First-principles data

Crystal; Symmetry; Theory; Result
triclinic AgCo(SO4)2; P-1; hybrid DFT (HSE06); calculated minimum direct band gap 2.13 eV
Mn4O7F; Cc; r2SCAN+U; "V_zz(F) 10.7 ×10²¹ V/m²; F-site field-gradient asymmetry parameter 0.78"
trigonal CdBrCl; P3m1; r2SCAN+rVV10; "m* of holes parallel to the (001) plane 1.3 m₀; hole effective mass along [001] 11 m₀"
triclinic Ni5(SeO3)4Cl2; P-1; r2SCAN+U; net magnetic moment μ 0.09 μB/atom
monoclinic Y6Pd2N; P2_1/c; DFT (r2SCAN); N(E_F) 0.94 per eV per atom
monoclinic Rb3PrPm2Te6; C2/m; r2SCAN+rVV10; "b-axis hole effective mass 0.39 m₀; m_h* along a 0.40 m₀; out-of-plane hole effective mass (⊥ ab) 2.3 m₀"
orthorhombic SrMg14MnO16; Pmmm; DFT (r2SCAN); "mean-field estimate of the ordering temperature 176 K; Θ_CW -171 K"
orthorhombic InGa4S7; Pmn2_1; r2SCAN+rVV10; "energy above the convex hull 83 meV per atom; cohesive energy E_c 3.75 eV/atom; ρ 3.65 g/cm³"